First-principles data

Compound  Case  Functional  Remark  Free-surface segregation energy from a substitutional site in bulk Rh (negative if bound) (solute left where the cleavage finds it) [eV]
fcc Rh Σ3(112)[11̄0] symmetrical tilt grain boundary with Mg solute  solute coverage of one atom per 0.71 nm²  r2SCAN  not checked against measurements  -0.40